Task: estimate the transition-state theory on rev-vdW-DF2//r2SCAN+rVV10 result for the reaction O-Si(SiCl3)Cl2* + NH3 → O-SiCl2(NH2)* + SiHCl3 (co-reactant's ligand exchange; following O-H* + Si2Cl6 → O-Si(SiCl3)Cl2* + HCl; the grafted Si is bonded to one O of the surface; SiCl3 = trichlorosilyl) on α-cristobalite SiO2(101) with 4.9 single silanols per nm² (1.63 nm² cell) (remark: r2SCAN+rVV10 missed its lab check on barriers).
Answer: base-10 log of the elementary-step rate constant, in s⁻¹, from the adsorbed initial state at 300 °C 3.8 and base-10 log of the elementary-step rate constant, in s⁻¹, from the adsorbed initial state at 400 °C 5.1